DFT results

monoclinic K3Ca2BiO6 (C2/m) was studied in r²SCAN, where its average volume per atom equals 15.7 Å3/atom. trigonal AlSiTe3 (P-31m) was studied in r2SCAN+D4, where its density equals 4.95 g/cm^3 and its formation energy with respect to competing phases equals -8 meV/atom.